Crystal  Symmetry  System  Theory  Remark  Result
triclinic Mg2Pb2SSe3  No. 1  neutral S monovacancy (VS) (next to 3 Mg and 3 Pb), supercell of 32 atoms  r2SCAN meta-GGA  -  mean outward relaxation of the nearest neighbours around the defect 0.089 Å; displacement d_max of the most displaced host atom 0.573 Å
monoclinic ordered CdS0.6Se0.4  No. 8  neutral Se monovacancy (VSe) (site 2 of 2), supercell of 30 atoms  DFT (PBE)  -  mean outward relaxation of the nearest neighbours around the defect -0.321 Å; displacement d_max of the most displaced host atom 0.554 Å
monoclinic ZrTiWSi6  No. 3  neutral Zr monovacancy (VZr), supercell of 36 atoms  r2SCAN meta-GGA  -  mean outward relaxation of the nearest neighbours around the defect -0.107 Å; displacement d_max of the most displaced host atom 0.166 Å
beta-AuSe  -  neutral Se monovacancy (VSe), supercell of 36 atoms  PBE+D3(BJ)  -  mean outward relaxation of the nearest neighbours around the defect -0.660 Å; displacement d_max of the most displaced host atom 1.708 Å
rocksalt PbTe  No. 225  neutral Te on the Pb site (TePb), supercell of 32 atoms  DFT (PBEsol)  -  mean outward relaxation of the nearest neighbours around the defect -0.006 Å; displacement d_max of the most displaced host atom 0.014 Å
orthorhombic ordered Si0.5Sn0.5  No. 44  neutral Si on the Sn site (SiSn) (site 2 of 3), supercell of 30 atoms  r2SCAN meta-GGA  -  mean outward relaxation of the nearest neighbours around the defect -0.186 Å; displacement d_max of the most displaced host atom 0.200 Å
trigonal Ga2AlAs2Sb  No. 156  neutral Al on the As site (AlAs) (next to 4 Ga), supercell of 24 atoms  DFT (PBE)  -  mean outward relaxation of the nearest neighbours around the defect 0.001 Å; displacement d_max of the most displaced host atom 0.055 Å
tetragonal ZnMn2Se4  No. 141  neutral Mn on the Zn site (MnZn), supercell of 28 atoms  DFT (PBE)  -  mean outward relaxation of the nearest neighbours around the defect -0.001 Å; displacement d_max of the most displaced host atom 0.024 Å
rhombohedral AlGaNP  No. 160  neutral Al on the P site (AlP), supercell of 28 atoms  DFT (PBEsol)  -  mean outward relaxation of the nearest neighbours around the defect -0.227 Å; displacement d_max of the most displaced host atom 0.588 Å
15R-SiC  -  neutral Si on the C site (SiC) (site 3 of 5), supercell of 40 atoms  DFT-LDA  -  mean outward relaxation of the nearest neighbours around the defect 0.230 Å; displacement d_max of the most displaced host atom 0.308 Å
orthorhombic Cd2Zn2S3Se  No. 25  neutral Cd monovacancy (VCd) (next to 2 S and 2 Se), supercell of 32 atoms  DFT-LDA  -  mean outward relaxation of the nearest neighbours around the defect -0.260 Å; displacement d_max of the most displaced host atom 0.376 Å
hexagonal ordered WS0.5Se1.5  No. 187  neutral Se monovacancy (VSe) (site 1 of 3), supercell of 36 atoms  r2SCAN+D3(BJ)  -  mean outward relaxation of the nearest neighbours around the defect -0.091 Å; displacement d_max of the most displaced host atom 0.100 Å
rhombohedral Mo6SnS8  No. 148  neutral Sn on the Mo site (SnMo), supercell of 30 atoms  DFT (PBE)  -  mean outward relaxation of the nearest neighbours around the defect 0.108 Å; displacement d_max of the most displaced host atom 0.406 Å
WMoS2Te2  P3m1  neutral Mo vacancy, 24-atom cell  rev-vdW-DF2  -  mean outward relaxation of the nearest neighbours around the defect -0.048 Å; displacement d_max of the most displaced host atom 0.157 Å
trigonal Sc2GaN3  No. 164  neutral N monovacancy (VN) (next to 3 Ga and 3 Sc), -0.5% biaxial strain in the (0001) plane (cubic {111}), 24-atom supercell  DFT (PBEsol)  -  mean outward relaxation of the nearest neighbours around the defect 0.043 Å; displacement d_max of the most displaced host atom 0.051 Å
InGa3Se2S2  P3m1  neutral S vacancy (next to 3 Ga), 32-atom cell  PBE+D3(BJ)  -  mean outward relaxation of the nearest neighbours around the defect -0.128 Å; displacement d_max of the most displaced host atom 0.128 Å
monoclinic AsSbS3  No. 12  neutral S on the As site (SAs), supercell of 30 atoms  r2SCAN+D3(BJ)  -  mean outward relaxation of the nearest neighbours around the defect 0.259 Å; displacement d_max of the most displaced host atom 0.788 Å
hexagonal NbMoS2Se2  No. 187  neutral Mo monovacancy (VMo), supercell of 24 atoms  rev-vdW-DF2  -  mean outward relaxation of the nearest neighbours around the defect -0.023 Å; displacement d_max of the most displaced host atom 0.026 Å
CdZnS2  P3m1  neutral Cd-on-Zn antisite, 36-atom cell  DFT (PBEsol)  -  mean outward relaxation of the nearest neighbours around the defect 0.158 Å; displacement d_max of the most displaced host atom 0.159 Å
monoclinic CuAl7  No. 10  neutral Al monovacancy (VAl) (site 4 of 5), supercell of 32 atoms  DFT (PBEsol)  -  mean outward relaxation of the nearest neighbours around the defect -0.046 Å; displacement d_max of the most displaced host atom 0.071 Å
rhombohedral CrCl3  -  neutral Cl monovacancy (VCl), supercell of 32 atoms  r2SCAN+rVV10  -  mean outward relaxation of the nearest neighbours around the defect 0.136 Å; displacement d_max of the most displaced host atom 0.146 Å
cubic PbGe  No. 216  neutral Ge monovacancy (VGe), supercell of 32 atoms  DFT (PBE)  -  mean outward relaxation of the nearest neighbours around the defect -0.428 Å; displacement d_max of the most displaced host atom 0.428 Å
Mo2GaC MAX phase  -  neutral Ga monovacancy (VGa), supercell of 32 atoms  r2SCAN meta-GGA  -  mean outward relaxation of the nearest neighbours around the defect 0.002 Å; displacement d_max of the most displaced host atom 0.044 Å
trigonal Cu2AlGaO4  No. 164  neutral Cu on the Al site (CuAl), supercell of 32 atoms  DFT (PBE)  -  mean outward relaxation of the nearest neighbours around the defect 0.093 Å; displacement d_max of the most displaced host atom 0.095 Å
trigonal ordered MoS0.25Se1.75  No. 156  neutral Mo monovacancy (VMo) (site 2 of 4), supercell of 36 atoms  PBE+D3(BJ)  -  mean outward relaxation of the nearest neighbours around the defect -0.041 Å; displacement d_max of the most displaced host atom 0.044 Å
hexagonal Ti5Ga4  No. 193  neutral Ga monovacancy (VGa) (8-fold site), supercell of 36 atoms  r2SCAN meta-GGA  -  mean outward relaxation of the nearest neighbours around the defect -0.076 Å; displacement d_max of the most displaced host atom 0.089 Å
chalcopyrite CdGeAs2  No. 122  neutral Ge on the As site (GeAs), supercell of 32 atoms  r2SCAN meta-GGA  -  mean outward relaxation of the nearest neighbours around the defect -0.012 Å; displacement d_max of the most displaced host atom 0.056 Å
tetragonal SrCaCu2O4  No. 123  neutral Ca monovacancy (VCa), supercell of 32 atoms  DFT (PBE)  -  mean outward relaxation of the nearest neighbours around the defect 0.142 Å; displacement d_max of the most displaced host atom 0.143 Å
ThCr2Si2-type LaCo2P2  I4/mmm  neutral La vacancy, 25-atom cell  DFT (PBEsol)  doubtful: the result may have an error that comes from the set-up or the analysis  mean outward relaxation of the nearest neighbours around the defect -0.015 Å
monoclinic ordered AlP0.5As0.5  No. 6  neutral Al monovacancy (VAl) (site 2 of 6), supercell of 24 atoms  r2SCAN meta-GGA  doubtful: the cell, or its vacuum, may be too small for this result  mean outward relaxation of the nearest neighbours around the defect 0.206 Å; displacement d_max of the most displaced host atom 0.810 Å
GeSi3O8  Cmmm  neutral O vacancy (site 3 of 3), 48-atom cell  DFT (PBE)  -  mean outward relaxation of the nearest neighbours around the defect 0.017 Å; displacement d_max of the most displaced host atom 0.205 Å
orthorhombic Sn2GeSiO8  No. 35  neutral O monovacancy (VO) (site 4 of 4), supercell of 24 atoms  DFT (PBEsol)  -  mean outward relaxation of the nearest neighbours around the defect -0.016 Å; displacement d_max of the most displaced host atom 0.563 Å